Crystal, System, Functional, Remark, Length of the O–C bond [Å], Length of the O–Hf bond [Å], Vertical offset Δz from the highest non-H atom of the pre-adsorption surface [Å]
low-cristobalite SiO2 (101) facet terminated by single silanols at 4.9/nm², "O atom (in C2H3Cl2HfO2; bonded to C and Hf; one of 2 alike) of the adsorbed product of the step O-HfCl3* + AcOH → O-HfCl2(OAc)* + HCl (earlier: HfCl4 binds at O-H and loses Cl as HCl), coverage 0.61 per nm²", r2SCAN+rVV10, the product may have lower forms, 1.26, 2.25, 2.6